MnCaSi₂O₆ (R-3, rhombohedral) / r2SCAN / effective mass of electrons: 0.42 m0
HfAlNaO₄ (I-4, tetragonal) / TM / effective mass of electrons: 0.54 m0
Cs2TaSCl5 (I4mm) / PBEsol / effective mass of electrons: 1.69 m0
Sc₃Gd₃TeO₁₂ (R3, rhombohedral) / PBEsol+U / effective mass of electrons: 0.93 m0
MgBiSbF12 (P1) / HSE06+D3(BJ) / effective mass of electrons: 1.45 m0
CaBaOS (P6₃mc, hexagonal) / HSE06 / effective mass of electrons: 0.36 m0
AlAcLi₂Te₃S (Cm, monoclinic) / mBJ / effective mass of electrons: 0.60 m0
K2Pd3Se4 (Fmmm) / r2SCAN+D3(BJ) / effective mass of electrons: 0.57 m0
BaSr₃S₄ (Pm-3m, cubic) / r2SCAN+D4+SOC / effective mass of electrons: 0.43 m0
BaCaGe4Se10 (P1) / r2SCAN / effective mass of electrons: 0.40 m0
TaAlCa₂O₆ (Fm-3m, cubic) / r2SCAN / effective mass of electrons: 0.79 m0
ZnHgCdMg₂S₅ (Cm, monoclinic) / r2SCAN / effective mass of electrons: 0.22 m0
MgBaSe₂ (P6₃/mmc, hexagonal) / LDA / effective mass of electrons: 0.18 m0
ZnHgCd₄Te₆ (P3m1, trigonal) / r2SCAN+SOC / effective mass of electrons: 0.06 m0
Cs4Au2SbAs (Amm2) / r2SCAN / effective mass of electrons: 0.47 m0
Ge₃Si₇ (Imm2, orthorhombic) / HSE06 / effective mass of electrons: 0.26 m0
GaIn₃SeS₃ (Pm, monoclinic) / HISS+SOC (remark: doubtful) / effective mass of electrons: 0.47 m0
AuMgLiSe₂ (Pccm, orthorhombic) / r2SCAN+D3(BJ)+SOC / effective mass of electrons: 0.59 m0
Zn₃BeS₂Se₂ (Cmm2, orthorhombic) / AM05 / effective mass of electrons: 0.19 m0
PbSrSe₂ (R-3m, rhombohedral) / HLE17 / effective mass of electrons: 0.30 m0
SrLa2ZnO5 (I4/mcm) / r2SCAN / effective mass of electrons: 0.91 m0
MgCaS₂O₈ (P-3m1, trigonal) / MS-B86bl / effective mass of electrons: 0.61 m0
In₃BP₃Sb (Amm2, orthorhombic) / r2SCAN+D3(BJ) / effective mass of electrons: 0.09 m0
Li₂RbCsCl₄ (Amm2, orthorhombic) / PBEsol / effective mass of electrons: 0.43 m0